Crystal & Space group & System & Functional & Coherence (tunnelling) conductivity normalised to total κ$_{L}$ at 300 K (BTE, MLIP force constants) [%] & τ$_{4ph}$⁻¹/τ$_{tot}$⁻¹ for heat-carrying phonons at T = 300 K (machine-learned potential, Boltzmann equation) [%] & Phonon mean free path at 50% cumulative lattice thermal conductivity at 300 K (BTE, machine-learning potential) [nm] & Phonon thermal conductivity along a at 300 K from the BTE with MLIP force constants [W m⁻¹ K⁻¹] & MLIP-BTE κ$_{l}$ ∥ b at 300 K [W m⁻¹ K⁻¹] & Lattice thermal conductivity along the c axis at 300 K (BTE, MLIP) [W m⁻¹ K⁻¹] \\
\hline
ScAlSe3 & R3m & temperature: 300 & Boltzmann equation in PET-MAD, on a structure that the potential relaxed and DFT didn't & 0.00 & 6.0 & 53.8 & 15.70 & 15.70 & 1.58 \\